MgCdSeS in Pmm2 by r2SCAN+D4 (remark: doubtful: it includes the strain energy of another functional's geometry) => enthalpy of mixing ΔH_mix from the Pmmn end members MgCdS₂ and MgCdSe₂ 18.49 meV atom⁻¹